{"formula": "CrMn2O6Sb", "sg": "P21/c, No. 14", "xc": "r2SCAN+U", "heat of formation [eV atom⁻¹]": -2.00}